DFT results

According to DFT-HSE06, P substituting for O (5-fold site) in Ca2ZrO4 in Pbam (1 in 16) has a cell length a of 5.725 Å, a b of 10.20 Å, a lattice parameter c of 3.335 Å, a d_avg (doped site to nearest atom) of 2.609 Å and a change in average atomic volume of 5.242 %.
According to DFT-r2SCAN, a sheet of BiSbTe2Se has a cell length a of 4.265 Å, a b of 7.379 Å and a thickness t measured between outermost atomic centres of 7.623 Å.
According to DFT-r2SCAN, Cd on the In site (Cd(In)) in Ag2In2SSe3 in C2, no. 5 (1 in 8) has a cell length a of 13.23 Å, a b of 6.086 Å, a lattice parameter c of 6.015 Å, a ⟨dNN⟩ (dopant site, 4-fold coordination) of 2.614 Å and a change in average atomic volume of -0.270 %.
According to DFT-r2SCAN, Cl substituting for Se (next to 3 Cd and 1 Ga) in AgCd2GaS2Se2 in Cm (1 in 8) has a cell length a of 14.94 Å, a b of 4.162 Å, a lattice parameter c of 7.179 Å, a ⟨dNN⟩ (dopant site, 4-fold coordination) of 2.790 Å and a change in average atomic volume of 0.605 %.
According to DFT-r2SCAN, Co substituting for Ni in LaZr2NiN4 in Cmcm (1 in 4) has a cell length a of 3.293 Å, a b of 11.11 Å, a lattice parameter c of 11.16 Å, a ⟨dNN⟩ (dopant site, 4-fold coordination) of 1.930 Å and a change in average atomic volume of 0.381 %.
At the r2SCAN+D3(BJ) level, NbW2MoS8 in Pm, no. 6 shows a cell length a of 7.108 Å, a b of 3.217 Å, a lattice parameter c of 9.587 Å, a theoretical density of 6.211 g cm⁻³, a mean distance to the closest neighbouring atom of 2.407 Å and a β angle of the conventional unit cell of 97.42 degrees.
At the DFT-r2SCAN level, Al on the Ge site (Al(Ge)) (next to 2 Si and 2 Sn) in Sn3Ge2Si7 in Pm, no. 6 (1 in 4) shows a cell length a of 7.118 Å, a b of 4.022 Å, a lattice parameter c of 10.00 Å, a ⟨dNN⟩ (dopant site, 4-fold coordination) of 2.527 Å and a change in average atomic volume of 0.316 %.
At the r2SCAN+rVV10 level, P on the O site (P(O)) (site 1 of 5) in CoC14N2H18O5 in Pm, no. 6 (1 in 5) shows a cell length a of 6.544 Å, a b of 7.210 Å, a lattice parameter c of 10.75 Å, a d_avg (doped site to nearest atom) of 1.725 Å and a change in average atomic volume of 12.07 %.
At the DFT-PBEsol level, TiFe2Al in P4/mmm shows a cell length a of 4.041 Å and a lattice parameter c of 2.918 Å.
At the DFT-r2SCAN level, Ga on the Si site (Ga(Si)) in Mg3ZnSi2O8 in P-3m1, no. 164 (1 in 6) shows a cell length a of 5.919 Å, a lattice parameter c of 4.828 Å, a ⟨dNN⟩ (dopant site, 4-fold coordination) of 1.852 Å and a change in average atomic volume of 0.648 %.
At the DFT-r2SCAN level, Mo3Rh5 in Amm2, no. 38 shows a cell length a of 4.372 Å, a b of 5.457 Å and a lattice parameter c of 9.550 Å.
According to DFT-r2SCAN, Al on the Ga site (Al(Ga)) (site 1 of 3) in Y2AuZn3Ga4 in C222, no. 21 (1 in 12) has a cell length a of 5.853 Å, a b of 5.858 Å, a lattice parameter c of 10.68 Å, a ⟨dNN⟩ (dopant site, 4-fold coordination) of 2.539 Å and a change in average atomic volume of -0.022 %.
According to DFT-r2SCAN, ScMo2Al4 in I4/mmm, no. 139 has a cell length a of 6.606 Å and a lattice parameter c of 5.293 Å.
At the DFT-r2SCAN level, Ir on the Sn site (Ir(Sn)) in kesterite Cu2ZnSnS4 (1 in 4) shows a cell length a of 5.397 Å, a lattice parameter c of 10.66 Å, a ⟨dNN⟩ (dopant site, 4-fold coordination) of 2.280 Å and a change in average atomic volume of -2.151 %.
At the DFT-r2SCAN level, Rb on the Ba site (Rb(Ba)) (11-fold site) in Ba2SiSe4 in P21/m, no. 11 (25% Rb) shows a cell length a of 7.127 Å, a b of 6.645 Å, a lattice parameter c of 9.535 Å, a ⟨dNN⟩ (dopant site, 11-fold coordination) of 3.571 Å and a change in average atomic volume of -1.117 %.
According to DFT-r2SCAN, P on the S site (P(S)) (site 2 of 5) in a sheet of ZrSn4S10 (1 in 20) has a cell length a of 3.692 Å, a b of 16.17 Å, a thickness t measured between outermost atomic centres of 3.034 Å, a ⟨dNN⟩ (dopant site, 3-fold coordination) of 2.573 Å and a per-atom area change ΔA/A0 of 1.097 %.
At the DFT-PBEsol level, Nb substituting for Ti in TiGeO4 in P2/c (1 in 4) shows a cell length a of 4.482 Å, a b of 5.432 Å, a lattice parameter c of 4.891 Å, a ⟨dNN⟩ (dopant site, 6-fold coordination) of 1.988 Å and a change in average atomic volume of 2.236 %.
At the DFT-r2SCAN level, TiAgAl3 in R3m, no. 160 shows a cell length a of 2.890 Å and a lattice parameter c of 33.96 Å.
According to DFT-r2SCAN, TiIrSi in P31m has a cell length a of 6.274 Å and a lattice parameter c of 3.809 Å.
According to DFT-r2SCAN, Al substituting for Zn (8-fold site) in Sc5CoZn4 in P4/mmm (1 in 16) has a cell length a of 3.288 Å, a lattice parameter c of 16.62 Å, a ⟨dNN⟩ (dopant site, 8-fold coordination) of 2.908 Å and a change in average atomic volume of 0.299 %.
According to DFT-HSE06, Ti on the Lu site (Ti(Lu)) in orthorhombic LaLuO3 (1 in 8) has a cell length a of 5.976 Å, a b of 8.332 Å, a lattice parameter c of 5.784 Å, a ⟨dNN⟩ (dopant site, 6-fold coordination) of 2.102 Å and a change in average atomic volume of -1.851 %.
At the DFT-r2SCAN level, Bi on the vanadium site (Bi(V)) in CV2 in P-3m1, no. 164 (8.33% Bi) shows a cell length a of 2.894 Å, a lattice parameter c of 4.879 Å, a ⟨dNN⟩ (dopant site, 3-fold coordination) of 2.705 Å and a change in average atomic volume of 9.647 %.
At the DFT-r2SCAN level, Mo5Si3 in C2/c, no. 15 shows a cell length a of 10.81 Å, a b of 9.639 Å and a lattice parameter c of 4.896 Å.
According to DFT-r2SCAN, Cs4BeP2 in R-3m, no. 166 has a cell length a of 6.108 Å and a lattice parameter c of 26.56 Å.